{"formula": "ε-FeO(OH)", "sg": "Pmn21", "case": "share: 12", "xc": "HSE06 with 12% exact exchange", "HSE06 gap at a Fock exchange fraction of 12% [eV]": 1.73}